Simulation summary

## orthorhombic SrYAgSeS₂ in No. 63
DFT (r2SCAN) results
conduction-band effective mass along a: 0.45 m_0
electron effective mass along [001]: 1.3 m_0
electron effective mass along the b axis: 1.7 m_0